First-principles data

compound & space group & system & functional & remark & result \\
\hline
AlV$_7$ & #166 & substitutional Tl impurity at the Al site, 1-in-4 replacement & DFT-HSE06 & - & mean density of states in a window of roughly ±0.4 eV centred on E$_F$ 0.784 states/eV per atom \\
Pd$_3$YMg$_2$ & #123 & neutral O interstitial, 24-atom supercell & vdW-DF3-opt2 & - & mean density of states in a window of roughly ±0.4 eV centred on E$_F$ 0.386 states/eV per atom \\
ZnCoLa & #157 & neutral Ar interstitial, 27-atom supercell & OFR2 & - & mean density of states in a window of roughly ±0.4 eV centred on E$_F$ 0.722 states/eV per atom \\
CuAg$_3$Pd$_{12}$ & #123 & neutral Ag-site vacancy (site 2 of 2), 32-atom supercell & r2SCAN+D3(BJ)-ATM & - & mean density of states in a window of roughly ±0.4 eV centred on E$_F$ 0.928 states/eV per atom \\
Ni$_{11}$CoFe$_4$ & #123 & - & DFT-HSE06 & - & mean density of states in a window of roughly ±0.4 eV centred on E$_F$ 0.199 states/eV per atom; spin polarization ratio near the Fermi energy -12.59 %; maximum site-projected spin moment 3.488 μ_B \\
Al$_4$Fe$_8$U & #12 & neutral U on the Fe site (site 2 of 2), 26-atom supercell & rMS-RPBEl & doubtful & mean density of states in a window of roughly ±0.4 eV centred on E$_F$ 0.775 states/eV per atom; spin polarization ratio near the Fermi energy -31.50 %; net spin magnetic moment per cell 20.19 μ_B; maximum site-projected spin moment 2.401 μ_B \\
Sn$_2$Au$_9$Ca$_3$ & #12 & neutral Au-site vacancy (next to 4 Au and 4 Sn), 28-atom supercell & optB88-vdW & - & mean density of states in a window of roughly ±0.4 eV centred on E$_F$ 0.380 states/eV per atom \\
AlPd$_2$ & #62 & substitutional Mo impurity at the Pd site (site 2 of 2), doped with 6.25% molybdenum & DFT-PBEsol & - & mean density of states in a window of roughly ±0.4 eV centred on E$_F$ 0.437 states/eV per atom \\
Zr$_2$MgN$_3$ & #62 & - & r2SCAN+rVV10 & - & mean density of states in a window of roughly ±0.4 eV centred on E$_F$ 0.164 states/eV per atom \\
MoNb$_2$Ta$_5$C$_8$ & #12 & - & HISS & - & mean density of states in a window of roughly ±0.4 eV centred on E$_F$ 0.261 states/eV per atom \\
Ti$_7$C$_3$N$_4$ & #166 & substitutional Zr impurity at the Ti site (site 2 of 4), doped with 14.3% zirconium & DFT-HSE06 & - & mean density of states in a window of roughly ±0.4 eV centred on E$_F$ 0.245 states/eV per atom \\
AlPd$_6$Ta & #123 & substitutional Ag impurity at the Pd site (next to 4 Al and 8 Pd), 1-in-24 replacement & rev-vdW-DF2 & - & mean density of states in a window of roughly ±0.4 eV centred on E$_F$ 0.378 states/eV per atom \\
Cr$_7$Mo & #166 & - & DFT-r2SCAN & - & mean density of states in a window of roughly ±0.4 eV centred on E$_F$ 0.711 states/eV per atom \\
Sc$_4$SbS$_3$ & #194 & substitutional Mn impurity at the Sb site, 1-in-6 replacement & DFT-HSE06 & - & mean density of states in a window of roughly ±0.4 eV centred on E$_F$ 0.382 states/eV per atom; spin polarization ratio near the Fermi energy 0.12 %; net spin magnetic moment per cell 4.454 μ_B; maximum site-projected spin moment 4.738 μ_B \\
Nb$_5$Ge$_3$ & #69 & substitutional Ir impurity at the Ge site (10-fold site), 1-in-12 replacement & r2SCAN+SOC & - & mean density of states in a window of roughly ±0.4 eV centred on E$_F$ 0.432 states/eV per atom \\
Al$_4$Ag$_3$AuSr$_2$ & #115 & neutral interstitial Sr, 30-atom supercell & DFT-r2SCAN & - & mean density of states in a window of roughly ±0.4 eV centred on E$_F$ 0.405 states/eV per atom \\